{"compound": "tetragonal ScGaN2", "space_group": "P4/mmm, tetragonal", "system": "at the lattice parameters of ScInN2", "method": "DFT-PBE", "bulk modulus [GPa]": 96}